First-principles data

CoSi2 (space group Fm-3m), B at an interstitial site (B_i), most stable site, B takes a site of Co and pushes that atom out, B next to 8 Si, host Co displaced off the lattice sites by DFT-r2SCAN → shortest boron-silicon distance 2.19 angstrom, off-centre distance of boron from the closest ideal cobalt site (vacated) 0.05 angstrom